Computed values

| formula | symmetry | system | theory | calculated energy band gap [eV] |
|---|---|---|---|---|
| HfZr3N4 | Fmmm | - | r²SCAN+rVV10 | 0.00 |
| TaNbSb2 | Imm2 | (100) surface, 7.3 Å film | DFT (PBEsol) | 0.00 |
| Li4C2PN3 | Amm2 | (110) surface, 4.0 Å film | HSE06@PBE | 4.08 |
| Mg2AsBr | P-6m2 | - | TPSS | 0.75 |